Compound; Space group; Case; Method; Remark; Result
alpha-Al2O3; R-3c; Zn on Al's site, charge -1, no free-carrier scattering, 1e20 defects/cm³; PBEsol (partly with r2SCAN force constants) + T-matrix and Boltzmann transport; the same calculation in r2SCAN missed its lab check on dopants that give free carriers; "mean phonon-defect scattering rate from the mass change alone (2 THz) 0.19 ns⁻¹; mean phonon-defect scattering rate from the mass change alone (3 THz) 1.2 ns⁻¹; mean phonon-defect scattering rate from the mass change alone (4 THz) 6.1 ns⁻¹; mean phonon-defect scattering rate from the mass change alone (6 THz) 100 ns⁻¹; mean phonon-defect scattering rate from the mass change alone (8 THz) 76 ns⁻¹; mean phonon-defect scattering rate from the mass change alone (12 THz) 34 ns⁻¹"
beta-gallia; -; Au at the Ga position, octahedral Ga site, charge +2, no free-carrier scattering, 1e20 defects/cm³; HSE06 (partly with r2SCAN force constants) + T-matrix and Boltzmann transport; the same calculation in r2SCAN missed its lab check on dopants that give free carriers; "mean phonon-defect scattering rate from the mass change alone (1.5 THz) 2.3 ns⁻¹; mean phonon-defect scattering rate from the mass change alone (2 THz) 14 ns⁻¹; mean phonon-defect scattering rate from the mass change alone (3 THz) 100 ns⁻¹; mean phonon-defect scattering rate from the mass change alone (4 THz) 55 ns⁻¹; mean phonon-defect scattering rate from the mass change alone (6 THz) 28 ns⁻¹"
wurtzite AlN; P63mc; B on N's site, charge +4, B relaxed off the site, like an interstitial beside a vacancy, no free-carrier scattering, 1e20 defects/cm³; HSE06 (partly with r2SCAN force constants) + T-matrix and Boltzmann transport; the same calculation in r2SCAN missed its lab check on dopants that give free carriers; "mean phonon-defect scattering rate from the mass change alone (2 THz) 0.0016 ns⁻¹; mean phonon-defect scattering rate from the mass change alone (3 THz) 0.0077 ns⁻¹; mean phonon-defect scattering rate from the mass change alone (4 THz) 0.024 ns⁻¹; mean phonon-defect scattering rate from the mass change alone (6 THz) 0.13 ns⁻¹; mean phonon-defect scattering rate from the mass change alone (8 THz) 0.62 ns⁻¹; mean phonon-defect scattering rate from the mass change alone (12 THz) 0.40 ns⁻¹"
4H-carborundum; -; Be at the Si position, 4H polytype, hexagonal (h) Si site, charge -2, no free-carrier scattering, 1e20 defects/cm³; r2SCAN + T-matrix and Boltzmann transport; "this method missed its lab check on dopants that give free carriers; the change in the bonds probably reaches beyond the atoms calculated"; "mean phonon-defect scattering rate from the mass change alone (2 THz) 0.032 ns⁻¹; mean phonon-defect scattering rate from the mass change alone (3 THz) 0.16 ns⁻¹; mean phonon-defect scattering rate from the mass change alone (4 THz) 0.49 ns⁻¹; mean phonon-defect scattering rate from the mass change alone (6 THz) 2.5 ns⁻¹; mean phonon-defect scattering rate from the mass change alone (8 THz) 9.0 ns⁻¹; mean phonon-defect scattering rate from the mass change alone (12 THz) 63 ns⁻¹"
zinc-blende gallium(III) arsenide; -; Ge at the Ga position, charge +1, no free-carrier scattering, 1e20 defects/cm³; PBEsol (partly with r2SCAN force constants) + T-matrix and Boltzmann transport; the same calculation in r2SCAN missed its lab check on dopants that give free carriers; "mean phonon-defect scattering rate from the mass change alone (0.5 THz) 2.4e-05 ns⁻¹; mean phonon-defect scattering rate from the mass change alone (1 THz) 0.00051 ns⁻¹; mean phonon-defect scattering rate from the mass change alone (1.5 THz) 0.0052 ns⁻¹; mean phonon-defect scattering rate from the mass change alone (2 THz) 0.046 ns⁻¹; mean phonon-defect scattering rate from the mass change alone (3 THz) 0.077 ns⁻¹; mean phonon-defect scattering rate from the mass change alone (4 THz) 0.014 ns⁻¹"
IGZO; R3m; Na at the In position, ordered model, charge -2, no free-carrier scattering, 1e20 defects/cm³; r2SCAN + T-matrix and Boltzmann transport; "this method missed its lab check on dopants that give free carriers; the change in the bonds probably reaches beyond the atoms calculated; the real, disordered material conducts heat much less well"; "mean phonon-defect scattering rate from the mass change alone (0.5 THz) 0.0095 ns⁻¹; mean phonon-defect scattering rate from the mass change alone (1 THz) 0.14 ns⁻¹; mean phonon-defect scattering rate from the mass change alone (1.5 THz) 0.69 ns⁻¹; mean phonon-defect scattering rate from the mass change alone (2 THz) 1.5 ns⁻¹; mean phonon-defect scattering rate from the mass change alone (3 THz) 12 ns⁻¹; mean phonon-defect scattering rate from the mass change alone (4 THz) 27 ns⁻¹"
bixbyite indium sesquioxide; Ia-3; Si at the In position, S6-symmetric In site, charge +1, no free-carrier scattering, 1e20 defects/cm³; HSE06 (partly with r2SCAN force constants) + T-matrix and Boltzmann transport; the same calculation in r2SCAN missed its lab check on dopants that give free carriers; "mean phonon-defect scattering rate from the mass change alone (0.5 THz) 0.0082 ns⁻¹; mean phonon-defect scattering rate from the mass change alone (1 THz) 0.12 ns⁻¹; mean phonon-defect scattering rate from the mass change alone (1.5 THz) 0.59 ns⁻¹; mean phonon-defect scattering rate from the mass change alone (2 THz) 1.8 ns⁻¹; mean phonon-defect scattering rate from the mass change alone (3 THz) 15 ns⁻¹; mean phonon-defect scattering rate from the mass change alone (4 THz) 26 ns⁻¹"
zinc-blende indium(III) phosphide; -; H at the P position, neutral, H relaxed off the site, like an interstitial beside a vacancy, 1e20 defects/cm³; HSE06 (partly with r2SCAN force constants) + T-matrix and Boltzmann transport; the same calculation in r2SCAN missed its lab check; "mean phonon-defect scattering rate from the mass change alone (0.5 THz) 0.0030 ns⁻¹; mean phonon-defect scattering rate from the mass change alone (1 THz) 0.055 ns⁻¹; mean phonon-defect scattering rate from the mass change alone (1.5 THz) 0.38 ns⁻¹; mean phonon-defect scattering rate from the mass change alone (2 THz) 2.1 ns⁻¹; mean phonon-defect scattering rate from the mass change alone (3 THz) 2.4 ns⁻¹"
zinc-blende AlAs; F-43m; Cl on As's site, charge +2, no free-carrier scattering, 1e20 defects/cm³; PBEsol (partly with r2SCAN force constants) + T-matrix and Boltzmann transport; "the same calculation in r2SCAN missed its lab check on dopants that give free carriers; rough, as an atom is too loosely held to be harmonic"; "mean phonon-defect scattering rate from the mass change alone (0.5 THz) 0.0054 ns⁻¹; mean phonon-defect scattering rate from the mass change alone (1 THz) 0.093 ns⁻¹; mean phonon-defect scattering rate from the mass change alone (1.5 THz) 0.54 ns⁻¹; mean phonon-defect scattering rate from the mass change alone (2 THz) 2.5 ns⁻¹; mean phonon-defect scattering rate from the mass change alone (3 THz) 23 ns⁻¹; mean phonon-defect scattering rate from the mass change alone (4 THz) 53 ns⁻¹"
MgO; Fm-3m; Cr on Mg's site, charge +1, 3 unpaired electrons, no free-carrier scattering, 1e20 defects/cm³; PBEsol (partly with r2SCAN force constants) + T-matrix and Boltzmann transport; "the same calculation in r2SCAN missed its lab check on dopants that give free carriers; leaves out scattering by the defect's spin or reorientation"; "mean phonon-defect scattering rate from the mass change alone (2 THz) 0.15 ns⁻¹; mean phonon-defect scattering rate from the mass change alone (3 THz) 0.99 ns⁻¹; mean phonon-defect scattering rate from the mass change alone (4 THz) 4.9 ns⁻¹; mean phonon-defect scattering rate from the mass change alone (6 THz) 95 ns⁻¹; mean phonon-defect scattering rate from the mass change alone (8 THz) 37 ns⁻¹; mean phonon-defect scattering rate from the mass change alone (12 THz) 16 ns⁻¹"
diamond (carbon); -; O on a lattice site, charge -1, 1 unpaired electron, no free-carrier scattering, 1e20 defects/cm³; HSE06 (partly with r2SCAN force constants) + T-matrix and Boltzmann transport; "the same calculation in r2SCAN missed its lab check on dopants that give free carriers; leaves out scattering by the defect's spin or reorientation; rough, as its spin state depends on the k-points"; "mean phonon-defect scattering rate from the mass change alone (4 THz) 0.0045 ns⁻¹; mean phonon-defect scattering rate from the mass change alone (6 THz) 0.024 ns⁻¹; mean phonon-defect scattering rate from the mass change alone (8 THz) 0.085 ns⁻¹; mean phonon-defect scattering rate from the mass change alone (12 THz) 0.60 ns⁻¹; mean phonon-defect scattering rate from the mass change alone (16 THz) 3.7 ns⁻¹; mean phonon-defect scattering rate from the mass change alone (24 THz) 10 ns⁻¹"
boron nitride; F-43m; As at the B position, charge +1, 1 unpaired electron, no free-carrier scattering, 1e20 defects/cm³; HSE06 (partly with r2SCAN force constants) + T-matrix and Boltzmann transport; "the same calculation in r2SCAN missed its lab check on dopants that give free carriers; leaves out scattering by the defect's spin or reorientation; from a small supercell, whose images affect the defect strongly"; "mean phonon-defect scattering rate from the mass change alone (3 THz) 0.71 ns⁻¹; mean phonon-defect scattering rate from the mass change alone (4 THz) 2.9 ns⁻¹; mean phonon-defect scattering rate from the mass change alone (6 THz) 36 ns⁻¹; mean phonon-defect scattering rate from the mass change alone (8 THz) 460 ns⁻¹; mean phonon-defect scattering rate from the mass change alone (12 THz) 110 ns⁻¹; mean phonon-defect scattering rate from the mass change alone (16 THz) 65 ns⁻¹"
diamond cubic elemental silicon; -; Y on a lattice site, charge -1, Y relaxed off the site, no free-carrier scattering, 1e20 defects/cm³; HSE06 (partly with r2SCAN force constants) + T-matrix and Boltzmann transport; "the same calculation in r2SCAN missed its lab check on dopants that give free carriers; from a small supercell, whose images affect the defect strongly; rough, as an atom is too loosely held to be harmonic"; "mean phonon-defect scattering rate from the mass change alone (1 THz) 0.14 ns⁻¹; mean phonon-defect scattering rate from the mass change alone (1.5 THz) 0.86 ns⁻¹; mean phonon-defect scattering rate from the mass change alone (2 THz) 3.9 ns⁻¹; mean phonon-defect scattering rate from the mass change alone (3 THz) 110 ns⁻¹; mean phonon-defect scattering rate from the mass change alone (4 THz) 92 ns⁻¹; mean phonon-defect scattering rate from the mass change alone (6 THz) 49 ns⁻¹"
wurtzite GaN; P63mc; Mg on Ga's site, charge -1, no free-carrier scattering, 1e20 defects/cm³; r2SCAN + T-matrix and Boltzmann transport; this method missed its lab check on dopants that give free carriers; "mean phonon-defect scattering rate from the mass change alone (1 THz) 0.018 ns⁻¹; mean phonon-defect scattering rate from the mass change alone (1.5 THz) 0.092 ns⁻¹; mean phonon-defect scattering rate from the mass change alone (2 THz) 0.28 ns⁻¹; mean phonon-defect scattering rate from the mass change alone (3 THz) 1.4 ns⁻¹; mean phonon-defect scattering rate from the mass change alone (4 THz) 4.9 ns⁻¹; mean phonon-defect scattering rate from the mass change alone (6 THz) 37 ns⁻¹"
diamond-cubic germanium; -; H on a lattice site, charge -3, H relaxed off the site, like an interstitial beside a vacancy, no free-carrier scattering, 1e20 defects/cm³; PBEsol (partly with r2SCAN force constants) + T-matrix and Boltzmann transport; "the same calculation in r2SCAN missed its lab check on dopants that give free carriers; rough, as its electronic state depends on the k-points; the host's gap nearly or wholly closes in this functional; rough, as an atom is too loosely held to be harmonic; sensitive to a small gap between the defect's levels"; "mean phonon-defect scattering rate from the mass change alone (0.5 THz) 0.013 ns⁻¹; mean phonon-defect scattering rate from the mass change alone (1 THz) 0.21 ns⁻¹; mean phonon-defect scattering rate from the mass change alone (1.5 THz) 1.3 ns⁻¹; mean phonon-defect scattering rate from the mass change alone (2 THz) 7.1 ns⁻¹; mean phonon-defect scattering rate from the mass change alone (3 THz) 37 ns⁻¹; mean phonon-defect scattering rate from the mass change alone (4 THz) 12 ns⁻¹"